Simulation summary

PBEsol gives TbMo2Fe10 (space group Immm) (remark: 4f moments left out) a largest atomic moment of 2.29 μB, a magnetisation of 1.17 T, a size of the spin polarisation at Fermi level of 1 % and a lead of parallel spins over the best other order of 6 meV per magnetic atom. When TbMo2Fe10 (ThMn12 type, I4/mmm) is measured, the saturation moment per atom is 0.377 μB (4.2 K).

r2SCAN+U gives Fe12V5O26(PO4) (space group C2) a shear modulus of 32 GPa and a Young's modulus of 90 GPa.

r²SCAN predicts that Nb5Si3H (space group I4/mcm) has a net magnetic moment of 0.0 μB per atom.

r²SCAN predicts that MnFeAl4 (space group P4/mmm) (ISPIN = 1) has a shear modulus of 71 GPa and a Young's modulus of 186 GPa.

r²SCAN gives RbNaCoMnSe3 (space group P21/m) a density of 3.81 g/cm³, an energy above competing phases of 47 meV/atom and a cohesive energy of 3.43 eV/atom.

PBEsol predicts that NiPd2CuAu4 (space group P4/mmm) (remark: the magnetic order is undecided) has a largest atomic moment of 0.28 μB, a magnetisation of 0.03 T, a size of the spin polarisation at Fermi level of 32 % and a lead of parallel spins over the best other order of 1 meV per magnetic atom.

r²SCAN gives HfFeGa (space group P-62m) a formation energy of -0.3 eV per atom.

HSE06 gives AlPO4 (space group P-6) a calculated least direct gap of 6.08 eV.

r²SCAN predicts that Zn3MoO5 (space group P3) has a formation energy of -1.7 eV per atom.

r²SCAN predicts that Zn3InGaN4 (space group Cmc21) has a net magnetic moment of 0.0 μB per atom.

r²SCAN predicts that BaGa2TiO6 (space group P1) has a volume of 15 Å³ per atom.

r2SCAN+rVV10 predicts that MgSn3As2Br2 (space group P-3m1) has a volume of 28 Å³ per atom.